Calculations on BaAg2GeS4 (space group I-42m) with DD-r2SCANH with spin-orbit coupling yield an excess of the least direct gap over the band gap by DD-r2SCANH of 0.28 eV.

With DD-r2SCANH with spin-orbit coupling, we obtain for MgHfO3 (space group R3c) an excess of the least direct gap over the band gap by DD-r2SCANH of 0.00 eV.